First-principles data

| Crystal | Symmetry | Functional | Theoretical band gap [eV] |
|---|---|---|---|
| AuScS$_{2}$ | R$\bar{3}$m | HSE | 2.21 |